Computed values

With r²SCAN + spin-orbit coupling, we obtain for conduction electrons in tetragonal Cu2InBSe4 (I-4) a max. power factor/τ (Seebeck magnitude ≥ 100 μV/K, T = 300 K) of 1.3 ×10¹⁰ W/(m K² s), a max. power factor/τ (Seebeck magnitude ≥ 100 μV/K, T = 600 K) of 3.6 ×10¹⁰ W/(m K² s) and a max. power factor/τ (Seebeck magnitude ≥ 100 μV/K, T = 900 K) of 13 ×10¹⁰ W/(m K² s).

Calculations on holes in monoclinic Sb2Te5 (C2/m) with r²SCAN + spin-orbit coupling (remark: The undoped crystal's own electrons and holes change the coefficient by 10 μV/K or more up to 10¹⁹ per cm³ at 600 K and up to 10¹⁹ at 900 K, and the second set's often at heavier doping and lower temperature too. Those values, of which some even have their sign reversed, hang on the gap, and on giving electrons and holes the same relaxation time. r2SCAN usually makes a gap too narrow. HSE06 gives these bands a gap of 0.49 eV) yield a max. power factor/τ (T = 300 K) of 5.6 ×10¹⁰ W/(m K² s), a max. power factor/τ (T = 600 K) of 14 ×10¹⁰ W/(m K² s) and a max. power factor/τ (T = 900 K) of 22 ×10¹⁰ W/(m K² s).

With r²SCAN + spin-orbit coupling, we obtain for conduction electrons in hexagonal GeSb2Te4 (remark: The undoped crystal's own electrons and holes change the coefficient by 10 μV/K or more up to 10¹⁸ per cm³ at 300 K, up to 10¹⁹ at 600 K and up to 10²⁰ at 900 K, and the second set's often at heavier doping and lower temperature too. Those values, of which some even have their sign reversed, hang on the gap, and on giving electrons and holes the same relaxation time. r2SCAN usually makes a gap too narrow. HSE06 gives these bands a gap of 0.21 eV) a max. power factor/τ (Seebeck magnitude ≥ 100 μV/K, T = 300 K) of 4.3 ×10¹⁰ W/(m K² s).

Calculations on electrons in PrAgSn (P63mc) with HSE06 hybrid DFT yield a max. power factor/τ (T = 300 K) of 3.0 ×10¹⁰ W/(m K² s), a max. power factor/τ (T = 600 K) of 10 ×10¹⁰ W/(m K² s) and a max. power factor/τ (T = 900 K) of 16 ×10¹⁰ W/(m K² s).

With HSE06 + spin-orbit coupling, we obtain for holes in trigonal Mg3Sb2 (P-3m1) a max. power factor/τ (T = 300 K) of 3.6 ×10¹⁰ W/(m K² s), a max. power factor/τ (T = 600 K) of 9.2 ×10¹⁰ W/(m K² s) and a max. power factor/τ (T = 900 K) of 21 ×10¹⁰ W/(m K² s).

Calculations on holes in monoclinic BaAl2As2 (P21/c) with HSE06 + spin-orbit coupling yield a max. power factor/τ (T = 300 K) of 9.9 ×10¹⁰ W/(m K² s), a max. power factor/τ (T = 600 K) of 18 ×10¹⁰ W/(m K² s) and a max. power factor/τ (T = 900 K) of 25 ×10¹⁰ W/(m K² s).

Calculations on holes in SrTiN2 (P4/nmm) with r²SCAN + spin-orbit coupling (remark: The undoped crystal's own electrons and holes change the coefficient by 10 μV/K or more up to 10¹⁸ per cm³ at 900 K, and the second set's often at heavier doping and lower temperature too. Those values hang on the gap, and on giving electrons and holes the same relaxation time. r2SCAN usually makes a gap too narrow. HSE06 gives these bands a gap of 1.94 eV) yield a max. power factor/τ (T = 300 K) of 32 ×10¹⁰ W/(m K² s), a max. power factor/τ (T = 600 K) of 80 ×10¹⁰ W/(m K² s) and a max. power factor/τ (T = 900 K) of 120 ×10¹⁰ W/(m K² s).

Calculations on holes in Cs2NaErF6 (Fm-3m) with HSE06 hybrid DFT (remark: The holes are so heavy that they may hop rather than move in bands, which the calculation assumes) yield a max. power factor/τ (T = 300 K) of 21 ×10¹⁰ W/(m K² s), a max. power factor/τ (T = 600 K) of 24 ×10¹⁰ W/(m K² s) and a max. power factor/τ (T = 900 K) of 24 ×10¹⁰ W/(m K² s).

Calculations on conduction electrons in monoclinic AgGa5Te8 (C2) with HSE06 + spin-orbit coupling yield a max. power factor/τ (T = 300 K) of 2.8 ×10¹⁰ W/(m K² s), a max. power factor/τ (T = 600 K) of 9.6 ×10¹⁰ W/(m K² s) and a max. power factor/τ (T = 900 K) of 18 ×10¹⁰ W/(m K² s).

With r²SCAN + spin-orbit coupling, we obtain for conduction electrons in hexagonal Na2O2 (P-62m) a max. power factor/τ (Seebeck magnitude ≥ 100 μV/K, T = 900 K) of 27 ×10¹⁰ W/(m K² s).

With HSE06 + spin-orbit coupling, we obtain for conduction electrons in monoclinic KPO3NH3 (P21/c) a max. power factor/τ (T = 300 K) of 3.1 ×10¹⁰ W/(m K² s), a max. power factor/τ (T = 600 K) of 8.7 ×10¹⁰ W/(m K² s) and a max. power factor/τ (T = 900 K) of 16 ×10¹⁰ W/(m K² s).

Calculations on holes in orthorhombic GeB3 (Imma) with HSE06 + spin-orbit coupling yield a max. power factor/τ (T = 300 K) of 22 ×10¹⁰ W/(m K² s), a max. power factor/τ (T = 600 K) of 44 ×10¹⁰ W/(m K² s) and a max. power factor/τ (T = 900 K) of 54 ×10¹⁰ W/(m K² s).

Calculations on electrons in ZnScRhO4 (Imma) with r²SCAN + spin-orbit coupling yield a max. power factor/τ (Seebeck magnitude ≥ 100 μV/K, T = 300 K) of 3.2 ×10¹⁰ W/(m K² s) and a max. power factor/τ (Seebeck magnitude ≥ 100 μV/K, T = 600 K) of 29 ×10¹⁰ W/(m K² s).

Calculations on holes in monoclinic Sr2Cu2S3 (C2/m) with HSE06 + spin-orbit coupling yield a max. power factor/τ (T = 300 K) of 15 ×10¹⁰ W/(m K² s), a max. power factor/τ (T = 600 K) of 36 ×10¹⁰ W/(m K² s) and a max. power factor/τ (T = 900 K) of 52 ×10¹⁰ W/(m K² s).

With r²SCAN + spin-orbit coupling, we obtain for conduction electrons in monoclinic LiSO3F (C2/m) a max. power factor/τ (T = 300 K) of 3.4 ×10¹⁰ W/(m K² s), a max. power factor/τ (T = 600 K) of 9.2 ×10¹⁰ W/(m K² s) and a max. power factor/τ (T = 900 K) of 17 ×10¹⁰ W/(m K² s).

With HSE06 + spin-orbit coupling, we obtain for conduction electrons in rhombohedral Y6MoO12 (R-3) (remark: The electrons are so heavy that they may hop rather than move in bands, which the calculation assumes) a max. power factor/τ (T = 300 K) of 4.8 ×10¹⁰ W/(m K² s), a max. power factor/τ (T = 600 K) of 3.5 ×10¹⁰ W/(m K² s) and a max. power factor/τ (T = 900 K) of 3.1 ×10¹⁰ W/(m K² s).

With r²SCAN + spin-orbit coupling, we obtain for conduction electrons in monoclinic AgAlP2Se6 (C2) a max. power factor/τ (T = 300 K) of 13 ×10¹⁰ W/(m K² s), a max. power factor/τ (T = 600 K) of 26 ×10¹⁰ W/(m K² s) and a max. power factor/τ (T = 900 K) of 34 ×10¹⁰ W/(m K² s).

Calculations on holes in orthorhombic Ba2Ta2O7 (Cmcm) with r²SCAN + spin-orbit coupling yield a max. power factor/τ (T = 300 K) of 14 ×10¹⁰ W/(m K² s), a max. power factor/τ (T = 600 K) of 29 ×10¹⁰ W/(m K² s) and a max. power factor/τ (T = 900 K) of 36 ×10¹⁰ W/(m K² s).

With r²SCAN + spin-orbit coupling, we obtain for conduction electrons in molybdenite (MoS2) (P63/mmc) (remark: The undoped crystal's own electrons and holes change the coefficient by 10 μV/K or more up to 10¹⁸ per cm³ at 900 K, and the second set's often at heavier doping and lower temperature too. Those values hang on the gap, and on giving electrons and holes the same relaxation time. r2SCAN usually makes a gap too narrow. HSE06 gives these bands a gap of 1.46 eV) a max. power factor/τ (T = 300 K) of 37 ×10¹⁰ W/(m K² s), a max. power factor/τ (T = 600 K) of 79 ×10¹⁰ W/(m K² s) and a max. power factor/τ (T = 900 K) of 110 ×10¹⁰ W/(m K² s).

Calculations on holes in monoclinic La2NSeF (C2/m) with HSE06 + spin-orbit coupling yield a max. power factor/τ (T = 300 K) of 19 ×10¹⁰ W/(m K² s), a max. power factor/τ (T = 600 K) of 31 ×10¹⁰ W/(m K² s) and a max. power factor/τ (T = 900 K) of 36 ×10¹⁰ W/(m K² s).

With HSE06 + spin-orbit coupling, we obtain for conduction electrons in rhombohedral NaHF2 (R-3m) a max. power factor/τ (T = 300 K) of 3.3 ×10¹⁰ W/(m K² s), a max. power factor/τ (T = 600 K) of 9.3 ×10¹⁰ W/(m K² s) and a max. power factor/τ (T = 900 K) of 17 ×10¹⁰ W/(m K² s).

With r²SCAN + spin-orbit coupling, we obtain for electrons in anatase TiO2 (I41/amd) a max. power factor/τ (T = 300 K) of 5.7 ×10¹⁰ W/(m K² s), a max. power factor/τ (T = 600 K) of 15 ×10¹⁰ W/(m K² s) and a max. power factor/τ (T = 900 K) of 26 ×10¹⁰ W/(m K² s).

Calculations on holes in CaAgSb (Pnma) with HSE06 + spin-orbit coupling yield a max. power factor/τ (Seebeck magnitude ≥ 100 μV/K, T = 600 K) of 5.1 ×10¹⁰ W/(m K² s) and a max. power factor/τ (Seebeck magnitude ≥ 100 μV/K, T = 900 K) of 12 ×10¹⁰ W/(m K² s).

Calculations on conduction electrons in B1 RbF with r²SCAN + spin-orbit coupling yield a max. power factor/τ (T = 300 K) of 2.9 ×10¹⁰ W/(m K² s), a max. power factor/τ (T = 600 K) of 8.1 ×10¹⁰ W/(m K² s) and a max. power factor/τ (T = 900 K) of 15 ×10¹⁰ W/(m K² s).